Calculated properties

At the RPBE at r²SCAN's lattice level, interstitial oxygen in quartz (silica) (space group P3221) (charge 0, C1 symmetry, local vibrational mode: the highest of 2, in a phonon gap) (remark: its lab check passed, but had no case like this) shows a harmonic wavenumber of 953 cm-1.
At the DFT (PBEsol) level, the band of the bend of SiH bonded to three Si (4 modes per cell) at the reacting site before the step H* + H* → H2(g) (at the two atoms of one dimer (Si-H and Si-H)) on otherwise bare Si(001)-2×1 (2.4 nm² cell) shows a harmonic wavenumber (intensity-weighted mean) of 589 cm-1.